{"compound": "Ge/In0.3125Al0.6875As0.75P0.25 heterostructure on a (110) Ge substrate", "method": "HSE06 + SOC", "remark": "this method failed a lab check: barrier for electrons", "band offset CBM(In0.3125Al0.6875As0.75P0.25) − CBM(Ge) [eV]": 0.0578}
{"compound": "Ge0.90625Si0.09375/Si0.59375Ge0.28125Sn0.125 heterostructure on a (001) Ge substrate", "method": "HSE06 + SOC", "band offset CBM(Si0.59375Ge0.28125Sn0.125) − CBM(Si0.09375Ge0.90625) [eV]": -0.254, "band offset VBM(Si0.09375Ge0.90625) − VBM(Si0.59375Ge0.28125Sn0.125) [eV]": 0.239, "computed energy gap of Ge0.90625Si0.09375 [eV]": 0.776, "computed energy gap of Si0.59375Ge0.28125Sn0.125 [eV]": 0.761}
{"compound": "In0.8125Ga0.1875P/In0.6875Al0.3125As0.5P0.5 on In0.625Al0.375As(001)", "method": "HSE06 + SOC", "band offset CBM(In0.6875Al0.3125As0.5P0.5) − CBM(In0.8125Ga0.1875P) [eV]": 0.128, "band offset VBM(In0.8125Ga0.1875P) − VBM(In0.6875Al0.3125As0.5P0.5) [eV]": -0.0263, "computed energy gap of In0.8125Ga0.1875P [eV]": 1.28, "computed energy gap of In0.6875Al0.3125As0.5P0.5 [eV]": 1.38}
{"compound": "Ga0.8125In0.1875Sb/Ga0.875Al0.125Sb heterostructure on a (001) InAs substrate", "method": "HSE06 + SOC", "band offset CBM(Al0.125Ga0.875Sb) − CBM(In0.1875Ga0.8125Sb) [eV]": 0.171, "band offset VBM(In0.1875Ga0.8125Sb) − VBM(Al0.125Ga0.875Sb) [eV]": 0.124, "computed energy gap of Ga0.8125In0.1875Sb [eV]": 0.439, "computed energy gap of Ga0.875Al0.125Sb [eV]": 0.733}
{"compound": "ZnSe0.75S0.25/MgS heterostructure on a (001) GaAs substrate", "method": "HSE06 + SOC", "band offset CBM(MgS) − CBM(ZnS0.25Se0.75) [eV]": 0.544, "band offset VBM(ZnS0.25Se0.75) − VBM(MgS) [eV]": 1.57, "computed energy gap of ZnSe0.75S0.25 [eV]": 2.42, "computed energy gap of MgS [eV]": 4.53}
{"compound": "In0.0625Al0.25Ga0.6875As/In0.125Ga0.875As0.75P0.25 heterostructure on a (001) In0.125Al0.875As substrate", "method": "HSE06 + SOC", "band offset CBM(In0.125Ga0.875As0.75P0.25) − CBM(In0.0625Al0.25Ga0.6875As) [eV]": -0.144, "band offset VBM(In0.0625Al0.25Ga0.6875As) − VBM(In0.125Ga0.875As0.75P0.25) [eV]": -0.0722, "computed energy gap of In0.0625Al0.25Ga0.6875As [eV]": 1.44, "computed energy gap of In0.125Ga0.875As0.75P0.25 [eV]": 1.22}
{"compound": "GaSb0.875As0.125/GaSb0.6875As0.3125 heterostructure on a (001) GaSb0.875As0.125 substrate", "method": "HSE06 + SOC", "band offset CBM(GaAs0.3125Sb0.6875) − CBM(GaAs0.125Sb0.875) [eV]": -0.162, "band offset VBM(GaAs0.125Sb0.875) − VBM(GaAs0.3125Sb0.6875) [eV]": 0.0207, "computed energy gap of GaSb0.875As0.125 [eV]": 0.570, "computed energy gap of GaSb0.6875As0.3125 [eV]": 0.429}
{"compound": "β-AlIn0.25Ga0.75O3/β-Al0.75Ga1.25O3 on β-Ga2O3(010)", "method": "a dielectric-dependent hybrid + SOC", "band offset CBM(β-Al0.75Ga1.25O3) − CBM(β-AlIn0.25Ga0.75O3) [eV]": 0.142, "computed energy gap of β-AlIn0.25Ga0.75O3 [eV]": 5.73, "computed energy gap of β-Al0.75Ga1.25O3 [eV]": 5.78}